Simulation summary

| Compound | Space group | Case | Theory | Remark | Result |
|---|---|---|---|---|---|
| YNi₂Ga₅ | #71 | - | PBEsol | - | volume 16 Å³ per atom |
| (201)-oriented Cs₂In₇Sb surface | #115 | - | r2SCAN+rVV10 | - | surface energy 0.5 J/m² |
| octalithium silicate | #185 | - | a photodiode's simulation (drift-diffusion, with HSE06's gap and AMSET on r2SCAN's bands) | for evenly absorbed light, since the calculation absorbs none | photodiode bandwidth 0.33 GHz; saturation current density 57.9 A/cm² |
| Hf3C2O | C2/m | - | r2SCAN+rVV10 | - | width of the hyperbolic range of photon energy 0.00 eV; chroma C* 28; lightness L* 74; redness a* 6; yellowness b* 27; least plasma energy over polarisations 3.95 eV |
| (010)-oriented Hf₃AlC surface | #63 | - | r²SCAN | - | surface energy 2.1 J/m² |
| pyrochlore Ca₂Ir₂O₇ | - | - | r²SCAN | - | volume 12 Å³ per atom |
| Sc₅S₇ | #12 | wavelength: 633, thickness: 10 | PBEsol | - | mean absorption of a small sphere in water from 400 to 700 nm 4.5 μm² per μm³; mean absorption of a small sphere in water from 700 to 1350 nm 4.8 μm² per μm³; mean ε2 of the transitions between bands from 800 to 2500 nm 4.5 |
| Li₄Ni₃Ti₃Sb₂O₁₆ | #8 | - | r2SCAN+U | - | energy of formation -2.3 eV per atom |
| BiAsO4 | I41/a | - | r2SCAN+rVV10 with the gap of HSE06, with independent particles | - | film's extinction coefficient k at 365 nm 0.00; film's refractive index n at 365 nm 2.35 |
| germanous oxide | #19 | - | r²SCAN | - | net moment 0.0 μB per atom |
| Ba3As2P | P-62m | - | r2SCAN+rVV10 | - | bulk modulus 39 GPa |
| Ba₄P₂O | #14 | temperature: 300 | Boltzmann equation in r2SCAN | - | mean width of the phonons, as a share of their frequency, at 300 K by the Boltzmann equation in r2SCAN 66.99 % |
| BaAg2Sn2 | I4/mmm | (103) surface | r²SCAN | - | surface energy 0.6 J/m² |
| NaLa(SO4)2 | P-1 | - | r2SCAN+rVV10 | - | calculated band gap 5.3 eV |
| Sc₅AsSe₄ | #87 | - | linear response in r2SCAN | - | electron-phonon coupling λ 0.53 |
| YbMg₂Bi₂ | #164 | - | r²SCAN | - | energy of formation -0.7 eV per atom |
| Cr₆Re₇ | #166 | - | r²SCAN | - | shear modulus 130 GPa; Young's modulus 346 GPa |
| SrFe(PO4)F2 | P21/c | - | Boltzmann equation in r2SCAN+U | without scattering by spins | ratio of the lattice thermal conductivity in r2SCAN+U at 300 K in the best direction to that in the worst 2.04; lattice thermal conductivity in r2SCAN+U at 300 K in the worst direction 0.85 W/(m K); mean lattice thermal conductivity at 300 K by the Boltzmann equation in r2SCAN+U 1.28 W/(m K) |
| RbSnTe₃ | #2 | - | r2SCAN+rVV10 | - | volume 40 Å³ per atom |
| B2 TiZn | - | - | r²SCAN | - | energy of formation -0.2 eV per atom |
| SrCaFeO₃Cl | #129 | - | r²SCAN | - | calculated least direct gap 2.08 eV |
| ScWO₄ | #65 | temperature: 300, mass of: W, mass: 98.0 | Boltzmann equation in r2SCAN+U, with W's mass set to 98 | without scattering by spins | lattice thermal conductivity along b at 300 K by the Boltzmann equation in r2SCAN+U, with one element's mass changed 15.23 W/(m K); lattice thermal conductivity along c at 300 K by the Boltzmann equation in r2SCAN+U, with one element's mass changed 31.82 W/(m K) |
| Hg₃ZnTe₄ | #121 | temperature: 300 | Boltzmann equation in the hybrid HSE06 | - | mean width of the phonons, as a share of their frequency, at 300 K by the Boltzmann equation in HSE06 6.21 %; share of the lattice thermal conductivity that is tunnelling between modes at 300 K by the Boltzmann equation in HSE06 8.54 % |
| InSnBi | Pnma | - | r2SCAN+rVV10 | - | density 8.42 g/cm³; energy above competing phases 119 meV/atom; cohesive energy 2.79 eV/atom; states at Fermi level 0.49 per eV per atom |
| LaMg2ZnP3 | P63/mmc | - | r²SCAN | - | lattice thermal conductivity in its best direction at 300 K by the Boltzmann equation in r2SCAN 10.40 W/(m K) |
| RbLiZnTe₂ | #119 | - | r2SCAN+rVV10 | - | net moment 0.0 μB per atom |
| ZrSn₂Se₄ | #55 | - | HSE06, with r2SCAN's spin-orbit correction | - | calculated band gap in the photodiode 0.99 eV |
| Sr₂LuPt₇P₃ | #119 | - | r²SCAN | - | calculated band gap 0.0 eV |
| RbSbBrF₃ | #2 | - | r2SCAN+rVV10 | - | lattice thermal conductivity in its best direction at 300 K by the Boltzmann equation in r2SCAN 0.81 W/(m K) |
| Sr₄In₃ | #148 | - | isotropic Eliashberg theory in r2SCAN | - | superconducting temperature by isotropic Eliashberg theory 0.8 K |
| Sc4PtGa3 | Pmm2 | (001) surface | r²SCAN | - | surface energy 1.1 J/m² |
| SrMg₂O₃ | #36 | - | r2SCAN0 | - | calculated least direct gap 6.25 eV; density 3.63 g/cm³ |